Calculated properties

InPd₃Sn₂ (P4mm)
functional: vdW-DF-C09
remark: doubtful: it includes the strain energy of another functional's geometry
ΔEf: -0.39 eV atom⁻¹

A15 V3Sn (Pm-3n), -0.5% biaxial strain in the (111) plane
functional: r2SCAN-L
remark: doubtful: the average over energy may be far from the value at the Fermi level itself, and can even change the other way
N(E) within ~0.2 eV of EF: 1.529 states/eV per atom

Al₄CuRu (C2/m)
functional: revTPSS
N(E) within ~0.2 eV of EF: 0.218 states/eV per atom

Cu₂O₂Sr (I4₁/amd), ε_biax = +1% in the (110) plane
functional: rigid-ion Morse (force field)
remark: doubtful: it relaxed to a cell whose proportions differ from the given one's by over 8%
E_strained − E_unstrained: 1.087 meV per atom
direction-averaged in-plane stress σip (positive for tension): 1.255 GPa

Nb5Mn4Ru (P4/mmm)
functional: r2SCAN meta-GGA
atomic volume: 14.5 A^3/atom

GaLuOSc₆ (F-43m)
functional: SevenNet-0 (machine-learned potential)
ΔEf: -0.71 eV atom⁻¹

Hf₂Pt₃ (Cmcm)
functional: r2SCAN meta-GGA
N(E) within ~0.2 eV of EF: 0.434 states/eV per atom

ordered Sn₀.₅Si₀.₅O₂ (F-43m)
functional: DFT (PBEsol)
incompressibility: 110 GPa

CCoSc (P4₂/mmc), spin-polarized, FM
functional: r2SCAN-L
remark: doubtful
highest spin moment of any atom: 0.525 Bohr magnetons

Ir₂Ti (Pnma)
functional: PET-MAD-S 1.6 (machine-learned potential)
Debye characteristic temperature from elastic data: 381.8 K

Ga7P4Sb3 (R3m), +1.5% biaxial strain in the (11-20) plane
functional: PET-OMat-S (machine-learned potential)
atomic volume: 25.2 A^3/atom

CCl₃F₃Ge (C2/m)
functional: rVV10
directional harmonic mean hole mass ⟨1/mh*⟩⁻¹: 2.676 m_0

GeHfMg₂O₆ (R3), +2.4% [0001] uniaxial strain
functional: HSE06 hybrid DFT
conduction-band effective mass: 0.45 m_0

Al₆Cu₃Rh (P3m1)
functional: r2SCAN meta-GGA
incompressibility: 127 GPa

ordered Hf₀.₇₅Ti₀.₂₅RhSi (Cc)
functional: r2SCAN meta-GGA
volumetric mass density: 10.00 g/cm3
mean distance to the closest neighbouring atom: 2.514 Å
lattice constant a: 7.757 Å
b: 12.87 Å
unit-cell edge length c: 8.321 Å
β (conventional cell): 117.7 deg

Ga4AlP5 (I-4m2), at 3 GPa
functional: DFT (PBEsol)
atomic volume: 19.5 A^3/atom

CuGaLaPd (R3m)
functional: HSE06 hybrid DFT
ΔEf: -0.67 eV atom⁻¹

Al₂CoNi (P4/mmm)
functional: DFT (PBEsol)
atomic volume: 11.5 A^3/atom

VFe4AlSi2 (R-3m), R-3m order with 50% unlike pairs
functional: r2SCAN meta-GGA
ΔEf: -0.32 eV atom⁻¹

Nb₂PbS₆ (P-31m), in the PbRu₂S₆ lattice
functional: DFT-LDA
N(E) within ~0.2 eV of EF: 0.554 states/eV per atom

F₂HLi (R-3m), ε_biax = +4.5% in the (11-20) plane
functional: GW (G0W0@PBEsol)
calculated electronic band gap: 12.22 eV

BiInTe3 (R3m)
functional: r2SCAN+D3(BJ)
atomic volume: 33.2 A^3/atom

C6F15P (R-3)
functional: r2SCAN meta-GGA
calculated electronic band gap: 5.33 eV

Ag₇AuCa₂P₄ (Pm), ε_biax = +2.4% in the (001) plane
functional: r2SCAN meta-GGA
maximum distance from P to its first-shell neighbors: 2.726 Å
lattice strain perpendicular to the (001) planes: -2.213 %